First-principles data

crystal & space group & case & theory & change in total magnetic moment of the cell on adding one Li atom [Bohr magnetons] \\
\hline
Ni3Si4 & No. 166 & Li_i & r²SCAN & 0.00 \\